DFT results

When GaBNP in P3m1 (pressurized to 2 GPa) is calculated with vdW-DF-cx, the atomic volume is 11.7 Å3/atom.
We ran r²SCAN+D3(BJ) on AgGaP2Se2S4 in P1 and found that its atomic volume is 21.5 Å3/atom.
When Hg5ZnSe4Te2 in P3m1 is calculated with optPBE-vdW, the atomic volume is 32.1 Å3/atom.
We ran HSE06 on SnAuSb2 in Cmmm (pressurized to 1 GPa) and found that its atomic volume is 25.3 Å3/atom.